Simulation summary

| Compound | Symmetry | Case | Theory | Result |
|---|---|---|---|---|
| In8Te2Se3S3 | P3m1, no. 156 | - | PET-MAD-S 1.6+D3(BJ) (machine-learned potential) | formation energy -0.63 eV/atom |
| V2N | P-3m1 | on the lattice of Ta2N | r²SCAN | lowest optical phonon at the zone centre (negative if imaginary) 173.6 cm⁻¹ |
| ordered Sc0.5Al0.5N | I-42d, no. 122 | - | r2SCAN+rVV10 | volume 12.3 Å³/atom |
| ZrVSiN | R3m, no. 160 | - | r²SCAN | formation energy -0.85 eV/atom |